First-principles data

Compound & Space group & System & Functional & Remark & Result \\
\hline
α-quartz SiO₂ & P3₂21, #154 & C_{O}–Sn_{Si} complex, charge -1, spin 1/2, about C1 symmetry, nucleus: O with 2 Si at 1.59 to 1.62 Å, 2.76 Å from the atom with the most spin & DD-PBE0 on HSE06 geometries & - & ¹⁷O isotropic hyperfine coupling constant -4.27 MHz; anisotropic ¹⁷O hyperfine coupling constant b (A∥ = a + 2b) -1.22 MHz; ¹⁷O C_Q -5.18 MHz; atomic spin population (Voronoi partitioning) 0.007 electrons \\
alpha-Al2O3 & R-3c & interstitial N, charge +1, spin 1, about C1 symmetry, nucleus: O with 4 Al at 1.89 to 1.99 Å, 2.47 Å from the atom with the most spin & r²SCAN on HSE06 geometries & a lower, rearranged state exists; the ground state is unsure; in a test radical the isotropic part was over 25% off the all-electron value & ¹⁷O isotropic hyperfine coupling constant -11.2 MHz; anisotropic ¹⁷O hyperfine coupling constant b (A∥ = a + 2b) -3.60 MHz \\
m-HfO₂ & - & point defect La_{Hf}, charge 0, spin 1/2, about C1 symmetry, nucleus: O with 2 Hf at 2.04 to 2.10 Å, 1 O at 2.10 Å and 1 La at 2.36 Å, with the most spin & DD-PBE0 on HSE06 geometries & - & ¹⁷O isotropic hyperfine coupling constant -52.7 MHz; anisotropic ¹⁷O hyperfine coupling constant b (A∥ = a + 2b) -80.2 MHz; ¹⁷O C_Q -8.07 MHz; atomic spin population (Voronoi partitioning) 0.483 electrons \\
cassiterite (SnO₂) & - & point defect Al_{Sn}, charge 0, spin 1/2, about C2v symmetry, nucleus: O with 1 Al at 2.12 Å and 2 Sn at 2.21 Å, with the most spin & PBEsol on HSE06 geometries & - & ¹⁷O isotropic hyperfine coupling constant -17.0 MHz; anisotropic ¹⁷O hyperfine coupling constant b (A∥ = a + 2b) -66.3 MHz; ¹⁷O C_Q -3.01 MHz; atomic spin population (Voronoi partitioning) 0.464 electrons \\